With HSE06 ΔSCF on r2SCAN geometries, we obtain for the O atom (of those within 4 Å) whose 1s level changes most at an O vacancy (charge +2) in amorphous InZnO_x (In/Zn = 1/2) (remark: not checked against measurements; a learned potential made the glass; without the cell's charged background, about 0.2 eV higher per unit of positive charge; some sites aren't minima in HSE06; some sites include a lasting rearrangement of the glass) an O 1s core-level shift (CLS) averaged over 8 sites and referenced to the mean O binding energy in the defect-free film of 0.40 eV, an O 1s BE shift vs. the defect-free film's O mean (lowest of 8 sites) of 0.11 eV and an E_b(O 1s, highest of 8 sites) − E_b(O 1s, defect-free film mean) of 0.58 eV.
With HSE06 ΔSCF on r2SCAN geometries, we obtain for an O atom (neighbours Ga at 1.84 Å (which has 4 O), Ga at 1.93 Å (5 O), In at 2.11 Å (5 O); 2.54 Å from the defect) at an O vacancy holding one H (charge +1; as H on metal; the missing O was bonded to 1 In, 1 Ga and 1 Zn; nearest metals Zn at 1.9 Å, In at 2.2 Å, Zn at 2.7 Å, Ga at 2.9 Å and In at 3.2 Å) in InGaZnO4 (amorphous, low density, 5.24 g/cm³) (remark: not checked against measurements; a learned potential made the glass; without the cell's charged background, about 0.2 eV higher per unit of positive charge) an O 1s binding energy relative to the average for oxygen in the defect-free film of 0.76 eV.
With HSE06 ΔSCF on r2SCAN+rVV10 geometries, we obtain for an O atom (bonded to Mo, and to Hf of the surface) of intact adsorbed MoO2Cl2 on amorphous HfO2 with 6.7 OH per nm² (coverage 0.84 per nm²) (remark: not checked against measurements; one small patch, and a learned potential made the glass) an O 1s core-level shift (CLS) from the line of O bound to Mo in gas-phase MoO2Cl2 of -2.84 eV.
With HSE06 ΔSCF on r2SCAN geometries, we obtain for the O atom (of those within 4 Å) whose 1s level changes most at an O vacancy (charge +2) in amorphous oxide with a metal composition of In:Ga:Zn = 2:1:1 (remark: not checked against measurements; a learned potential made the glass; without the cell's charged background, about 0.2 eV higher per unit of positive charge; some sites aren't minima in HSE06; some sites include a lasting rearrangement of the glass) an O 1s core-level shift (CLS) averaged over 26 sites and referenced to the mean O binding energy in the defect-free film of 0.36 eV, an O 1s BE shift vs. the defect-free film's O mean (lowest of 26 sites) of -1.04 eV, an E_b(O 1s, highest of 26 sites) − E_b(O 1s, defect-free film mean) of 1.16 eV, an average O 1s binding energy of the 3 sites bonded to 2 In and 1 Ga minus the average for O in the defect-free film of 0.32 eV, a mean O 1s core-level binding-energy shift over the 3 sites bonded to 2 In, 1 Ga and 1 Zn (relative to the O mean in the defect-free film) of 0.51 eV and an average O 1s binding energy of the 3 sites bonded to 2 In and 2 Zn minus the average for O in the defect-free film of 0.34 eV.
With RPBE ΔSCF on r2SCAN+rVV10 geometries, we obtain for an O atom (in ClMoO2; bonded to Mo; accepting 2 H bonds from N; one of 2 alike) of the adsorbed product of the step N-H* + MoO2Cl2 → N-MoO2Cl* + HCl on TiN(111), with a full layer of NH in the places of the next N (coverage 1.08 per nm²) (remark: not checked against measurements; an idealized termination; the product may have lower forms) a BE(O 1s) + Φ(adsorbate-free surface) − BE(O 1s, O bonded to Mo in MoO2Cl2 gas) of -5.68 eV.
Calculations on an O atom (in a molecule with no bond to the surface; bonded to S; accepting an H bond from O; one of 2 alike) of intact adsorbed MeSO3H on amorphous SiO2 surface with OH at an areal density of 4.1 nm⁻² (surface concentration Γ = 0.69 nm⁻²) with PBEsol ΔSCF on r2SCAN+rVV10 geometries (remark: not checked against measurements; one small patch, and a learned potential made the glass; the surface is metastable, as it has a lower form) yield an O 1s XPS chemical shift from O bound to S in gas-phase methanesulfonic acid (MSA) of -0.64 eV.
Calculations on a pair made of antisite oxygen on the nitrogen sublattice and a silicon vacancy in sinoite (disilicon dinitride oxide) (charge +1, atom: O with 2 Si at 1.63 to 1.65 Å, part of the defect) with r2SCAN ΔSCF (remark: such values missed their lab check) yield a binding-energy shift of the O 1s photoemission peak from its position in the defect-free material of 0.82 eV, an initial-state component of the oxygen 1s XPS chemical shift, referenced to the defect-free host of 0.74 eV and a core-hole screening component of the oxygen 1s XPS chemical shift vs. the defect-free crystal of 0.08 eV.
With PBEsol ΔSCF on HSE06 geometries, we obtain for an O atom (bonded to 3 Al at 1.77 to 1.87 Å; 2.4 Å from the defect's centre; 5.3 Å into the amorphous Al2O3 from the interface) at an O vacancy (charge 0; 5.2 Å into the amorphous Al2O3 from the interface) in a stack of a-Al2O3/a-InGa3Zn2O8 stack (remark: atoms' shifts narrowly missed their lab check; one small model of the interface) an O 1s BE shift vs. the same atom without the defect of -0.02 eV, an initial-state O 1s binding energy shift relative to the same atom in the defect-free structure of 0.35 eV and an O 1s chemical shift due to final-state effects, relative to the same atom in the defect-free system of -0.37 eV.